{"compound": "gas-phase proton-transfer reaction ZrCl4 + HCOOH → Zr(HCOO)Cl3 + HCl", "method": "collision-limit rate theory on PBE0-D3(BJ)//ωB97X-D3(BJ)", "remark": "the same calculation in ωB97M-V missed its lab check on rates; no saddle was found, and the real rate may be far lower", "log10 rate constant (upper bound, cm3 molecule-1 s-1, 100 °C, high-P limit)": -10.9, "log10 rate constant (upper bound, cm3 molecule-1 s-1, 200 °C, high-P limit)": -10.6, "log10 rate constant (upper bound, cm3 molecule-1 s-1, 300 °C, high-P limit)": -10.5, "log10 rate constant (upper bound, cm3 molecule-1 s-1, 400 °C, high-P limit)": -10.3}
{"compound": "α-cristobalite SiO2(101) with 4.9 single silanols per nm²", "system": "C atom (in C6H16HfN2; bonded to 3 H and N; one of 2 alike) of the adsorbed product of the step O-H* + O-Hf(NEtMe)3* → (O)2Hf(NEtMe)2* + HNEtMe (earlier: Hf(NEtMe)4 binds at O-H and loses NEtMe as HNEtMe), coverage 0.61 per nm²", "method": "HSE06 ΔSCF on r2SCAN+rVV10 geometries", "remark": "its lab check passed, but had no case like this; the product may have lower forms", "C 1s binding energy (referenced to the vacuum level of the adsorbate-free surface, calibrated to one measured line) [eV]": 291.24}
{"compound": "SiFI3 on Si-terminated hexagonal MoSi2(10-11)", "method": "optB88-vdW//rev-vdW-DF2", "remark": "the same calculation in rev-vdW-DF2 missed its lab check", "adsorption energy, with more negative values meaning stronger binding [eV]": -0.82, "E_form using HF, SiH4, HI and H2 gases as references [eV]": -4.09}
{"compound": "a-In–Ga–Zn–O with cation ratio In:Ga:Zn = 2:2:1", "system": "In atom (with a share of the trapped electrons; neighbours O at 2.14, 2.17 and 2.20 Å; nearest metal Ga at 2.71 Å; 5.78 Å from the defect) at interstitial H (charge -1; as a hydroxyl; nearest metals Zn at 2.5 Å, In at 2.7 Å, Zn at 2.7 Å, In at 3.0 Å and Ga at 3.1 Å)", "method": "HSE06 on r2SCAN geometries", "remark": "such values missed their lab check, which had only other elements; a learned potential made the glass; metals trap two of the electrons, and in HSE06 such forms are almost never as stable as charge +1", "¹¹⁵In quadrupolar coupling constant C_Q [MHz]": -352, "electric field gradient asymmetry parameter": 0.29}
{"compound": "attack of water on silicon (modeled by the SiH(SiH3)2-H cluster), aided by HF(aq), with rupture of the Si–H bond", "system": "with 3 extra explicit water molecules and 1 M etchant, via an associative route", "method": "LC-ωPBE-D3(BJ)/SMD//B3LYP-D4", "remark": "this method missed its lab check", "effective activation Gibbs energy at 25 °C (maximum rise above the lowest preceding minimum, reactants included) [kJ/mol]": 131.7, "log10 of the pseudo-first-order Eyring rate constant per bond in s⁻¹ at 25 °C and 1 mol/L etchant": -10.3}
{"compound": "Cu/TiN/Cu trilayer of fcc Cu(111) and rock-salt TiN(001), the TiN being 4 atomic planes thick", "system": "bottom layer first, near-coincidence cell with 5, 3 and 5 surface unit cells, strain no more than 2.3%, twist angles between neighbouring crystals' close-packed directions θ_1 = 14°, θ_2 = 14°, leads mutually twinned", "method": "PBEsol + Landauer transport", "remark": "the same calculation in r2SCAN missed its lab check on sharp joins of pure metals; an idealized interface", "areal resistance [fΩ m²]": 2.24, "mean electron reflection probability [%]": 71.5, "Landauer–Büttiker conductance per unit area [×10¹⁵ S/m²]": 0.3186}
{"compound": "Si(110), H-capped at every top Si atom, with Br in place of 0.8 H per nm²", "system": "surface unit cell of 1.25 nm²", "method": "HSE06//r2SCAN+rVV10", "remark": "r2SCAN+rVV10 missed its lab check on level shifts", "energy of the highest occupied electronic state in the slab's upper half, with the vacuum level at zero [eV]": -5.24, "LUMO energy of the top half of the slab with respect to the vacuum level [eV]": -3.59}
{"compound": "gas-phase ion-pair formation e⁻ + TeH(NMe2) → TeH⁻ + NMe2⁺ + e⁻", "method": "PBE0-D3(BJ)//ωB97X-D3(BJ)", "remark": "not checked against measurements; a ground state's spin is unsure; the ion is taken intact, though it has a lower isomer", "thermochemical threshold E_th(0 K) [eV]": 8.28}
{"compound": "amorphous TiO2 with 4.1 OH per nm²", "system": "reaction C2H5O* + H2O → EtOH + OH* at a full inhibitor layer of ethanol (bound by EtOH + OH* → C2H5O* + H2O; 4.1 per nm²), 1.46 nm² cell, gas at 10 Pa", "method": "transition-state theory on HSE06-D3(BJ)//r2SCAN+rVV10", "remark": "r2SCAN+rVV10 missed its lab check on layers' densities and losses; one patch of a glass that a learned potential made", "E_a(from adsorbed state, 250 °C) in the Arrhenius rate law [eV]": 0.73, "log10 of the forward rate constant from the adsorbed state (s⁻¹) at 250 °C": 5.8, "log10(k_rev/s⁻¹) at 250 °C": 10.4, "E_a for desorption of the gaseous product (Arrhenius, 250 °C) [eV]": 0.52, "log10 of the rate coefficient for desorption of the gaseous product in s⁻¹ at 250 °C": 12.6, "log10 of the reactive sticking probability at 250 °C": -4.4}
{"compound": "Ge", "system": "H_i, in the most stable geometry along its diffusion pathway", "method": "DFT (PBEsol)", "remark": "the same calculation in r2SCAN missed its lab check", "relaxation volume for q = +1, E_F at the VBM [Å^3]": 13.0, "ΔV_rel (q = +1, E_F = E_C) [Å^3]": 20.1}
{"compound": "reaction Cu(hfac)2* → Cu(hfac)* + hfac* on Al-terminated θ-CuAl2(001) precovered with 0.5 hfac per nm²", "system": "1.83 nm² cell, hfac: hexafluoroacetylacetonate", "method": "harmonic transition-state theory on RPBE//rev-vdW-DF2", "remark": "the surface itself rearranges; no saddle was found on the path; may be too fast, as any rise to the separated fragments isn't counted", "log10 of the reactive sticking probability at 300 °C, assuming no blocking by the layer": 0.0}
{"compound": "hydroxylated m-HfO2(-111) slab with 2.3 singly coordinated and 2.3 bridge-bonded OH groups per nm² of surface", "system": "surface Hf atom (bonded to 7 O, and to O of the adsorbate; 1.8 Å below the adsorbate-free surface's top heavy atom) beside adsorbed atomic O, surface coverage 0.76 nm⁻²", "method": "HSE06 ΔSCF on r2SCAN+rVV10 geometries", "remark": "its lab check passed, but had no case like this; its calibration, in a metal, may not carry over; less sure for a transition metal in a compound", "Hf 4f7/2 binding energy (referenced to the vacuum level of the adsorbate-free surface, calibrated to one measured line) [eV]": 21.47}
{"compound": "clean platinum (111) surface", "system": "MoF6 adsorbed, 1.07 nm² surface unit cell", "method": "r2SCAN+rVV10", "remark": "a structure isn't fully relaxed", "supercell dipole moment change due to adsorption, positive when the positive end points to the vacuum [e Å]": -0.30, "work function change ΔΦ on adsorption [eV]": 0.52, "ΔZPE for adsorption [eV]": -0.01, "harmonic-limit adsorption entropy at 250 °C, 1 bar [J/(mol K)]": -134}
{"compound": "CH3NH2 on Co/Si-terminated CoSi(100)", "method": "rev-vdW-DF2", "remark": "this method missed its lab check", "adsorption energy, with more negative values meaning stronger binding [eV]": -1.45, "formation energy E_f with respect to gaseous CH4, NH3 and H2 [eV]": -0.41}
{"compound": "gas-phase reaction SiCl3(NMe2) → SiCl3 + NMe2", "method": "a collision-limit estimate on PBE0-D3(BJ)", "remark": "not checked against measurements", "log10 of the upper limit to the high-pressure-limit rate constant (s⁻¹) at 200 °C": -22.8, "log10 of the upper limit to the high-pressure-limit rate constant (s⁻¹) at 300 °C": -15.4, "log10 of the upper limit to the high-pressure-limit rate constant (s⁻¹) at 400 °C": -10.2}
{"compound": "hydroxylated m-ZrO2(-111) at a bridging OH coverage of 4.5 nm⁻²", "system": "F atom (in ClF; bonded to Cl) of reacted ClF3 (split into ClF (on O) and 2 × F (on Zr)), surface coverage 0.75 nm⁻²", "method": "r2SCAN ΔSCF on r2SCAN+rVV10 geometries", "remark": "its lab check passed, but had no case like this; other products may be lower", "F 1s binding energy (referenced to the vacuum level of the adsorbate-free surface, calibrated to one measured line) [eV]": 688.06}
{"compound": "reaction C2* → 2 C* on Mo/N-terminated β-Mo2N(001)", "method": "rev-vdW-DF2", "remark": "the saddle has no imaginary mode on a rigid slab; a lower path, on which other bonds change too, may exist", "C···C distance in the TS, breaking bond [Å]": 1.93, "net adsorbate charge at the transition state from Bader analysis [e]": -1.25, "zero-point energy correction to the forward activation energy [eV]": -0.06}
{"compound": "SiH3 + NCO⁺ product channel in the gas-phase dissociation of SiH3(NCO)⁺", "method": "ωB97M-V//ωB97X-D3(BJ)", "remark": "not checked against measurements", "ΔE_diss(0 K) [eV]": 5.88}
{"compound": "the gas-phase dissociation WO2F → WOF + O", "method": "ωB97M-V//ωB97X-D3(BJ)", "remark": "not checked against measurements", "D_0 [eV]": 7.03}
{"compound": "the gas-phase reaction Al(N(CH3)2)2Br → Al(N(CH3)2)(CH3N)Br + CH3", "method": "ωB97M(2)//PBE0-D3(BJ)", "remark": "not checked against measurements", "ΔH_298K of reaction [kJ/mol]": 371.5}
{"compound": "MoO2Cl2(ads) → MoO2Cl(ads) + Cl(ads) on the Mo(321) surface", "method": "optB88-vdW//rev-vdW-DF2", "remark": "this method puts whole depositions too far uphill", "ΔE_rxn (species adsorbed separately) [eV]": -0.68}
{"compound": "a-In–Ga–Zn–O with cation ratio In:Ga:Zn = 3:1:2", "system": "In atom (with a share of the trapped electrons; neighbours O at 2.05, 2.10 and 2.23 Å; nearest metal In at 2.82 Å; 4.08 Å from the defect) at an O vacancy holding one H (charge -1; as H on metal; the missing O was bonded to 3 In and 1 Zn; nearest metals Zn at 1.7 Å, In at 2.1 Å, In at 2.4 Å, In at 2.5 Å and In at 3.5 Å)", "method": "LAK ΔSCF on r2SCAN geometries", "remark": "not checked against measurements; a learned potential made the glass; it may ionize in a larger cell; metals trap two of the electrons, and in HSE06 such forms are almost never as stable as charge +1; without the cell's charged background, about 0.2 eV higher per unit of positive charge", "In 3d BE shift vs. mean In BE of the defect-free film [eV]": -0.62}
{"compound": "SrTiO3 (perovskite, 8 f.u. cell, 1 Ga in place of Ti, 1 F in place of O)", "system": "cell relaxed to zero stress, most favorable configuration found, in space group Pm, pseudocubic coordinate system with a ≤ b ≤ c", "method": "r2SCAN+rVV10", "remark": "not checked against measurements; the cell is polar, so this may be a frozen ferroelectric's response; its symmetry isn't settled; omits the quantum motion that keeps real SrTiO3 non-polar; includes local shifts around the defects", "ionic dipole moment per unit volume from formal charges [μC cm⁻²]": 9.2}
{"compound": "OH⁻ attack on a Ga(OH)2(H2O)-AsH2 cluster representing GaAs with Ga–As bond rupture in aqueous medium", "system": "with 2 extra water molecules treated explicitly, 1 mol L⁻¹ etchant, via hydrolysis", "method": "PBE0-D3(BJ)/SMD//B3LYP-D4", "remark": "this method missed its lab check; the change with temperature is unreliable; the metal has fewer neighbors than in many solids, so may react far more easily than its film; the metal may hold too few waters; ωB97M-V's barriers on metals are below measured ones", "log10 of the pseudo-first-order Eyring rate constant per bond in s⁻¹ at 80 °C and 1 mol/L etchant": -0.7}